First-principles data

With rev-vdW-DF2, we obtain for the band of the antisymmetric C-H stretch of CH3 bonded to Hf (2 modes per cell) at the reacting site after the step O-H* + Hf(MeCp)2Me(OMe) → O-Hf(MeCp)Me(OMe)* + MeCpH on hydroxylated (101) face of α-cristobalite SiO2 with 4.9 OH nm⁻² present as single silanols (supercell cross-section 1.6 nm²) (remark: the product may have lower forms) an average interatomic distance in the bonds that stretch of 1.105 angstrom. With rev-vdW-DF2, we obtain for the band of the S-C stretch of CH2 bonded to C and S (one mode per cell) at the reacting site after the step EtSH → SEt* + H* (EtSH dissociates at a bond to H) on clean Ru(0001) surface (supercell cross-section 1.0 nm²) (remark: the product may have lower forms) an average interatomic distance in the bonds that stretch of 1.853 angstrom. Calculations on the band of the antisymmetric Hf-F stretch of F bonded to two Hf (one mode per cell) on amorphous HfO2 with 6.7 F per nm² (1.2 nm² cell) with rev-vdW-DF2 (remark: one small patch, and a learned potential made the glass) yield an average interatomic distance in the bonds that stretch of 2.132 angstrom. Calculations on the band of the C-H stretch of CH bonded to two C and two Mo (the lower in wavenumber of 2 such; one mode per cell) at the reacting site after the step C5H5* → C5H4* + H* (earlier: Cp is adsorbed alone) on clean Mo(110) surface (supercell cross-section 1.1 nm²) with GGA-PBEsol (remark: the product may have lower forms) yield an average interatomic distance in the bonds that stretch of 1.134 angstrom. Calculations on the band of the antisymmetric C-H stretch of CH3 bonded to O (4 modes per cell) at the reacting site after the step N-H* + Si(nPr)(OMe)3 → N-Si(nPr)(OMe)2* + MeOH on NH2/NH-terminated β-Si3N4(0001) (6.0 NH2 nm⁻², 6.0 NH nm⁻²) (supercell cross-section 1.5 nm²) with rev-vdW-DF2 (remark: the product may have lower forms) yield an average interatomic distance in the bonds that stretch of 1.104 angstrom. With GGA-PBEsol, we obtain for the band of the C-C stretch of CH bonded to two C (mixed with the bend of CH bonded to two C; the 3rd highest in wavenumber of 4 such; one mode per cell) at the reacting site after the step RuCp2 → Ru(C5H5)* + C5H5* on clean Al(111) surface (supercell cross-section 1.1 nm²) (remark: the product may have lower forms) an average interatomic distance in the bonds that stretch of 1.420 angstrom. Calculations on the band of the symmetric C-H stretch of CH3 bonded to Si (2 modes per cell) at the reacting site before the step O-H* + O-SiMe2(NMe2)* → (O)2SiMe2* + HNMe2 (earlier: SiMe2(NMe2)2 binds at O-H and loses NMe2 as HNMe2) on surface-hydroxylated α-Al2O3(0001) with bridge-bonded OH at an areal density of 15.3 nm⁻² (supercell cross-section 1.4 nm²) with GGA-PBEsol yield an average interatomic distance in the bonds that stretch of 1.104 angstrom. With rev-vdW-DF2, we obtain for the band of the N-H stretch of hydrogen-bonded NH bonded to three Al (one mode per cell) at the reacting site after the step O-H* + HfCl4 → O-HfCl3* + HCl on AlN(10-10), with one OH on each top Al and one H on each top N (0.9 nm² cell) (remark: the product may have lower forms) an average interatomic distance in the bonds that stretch of 1.042 angstrom.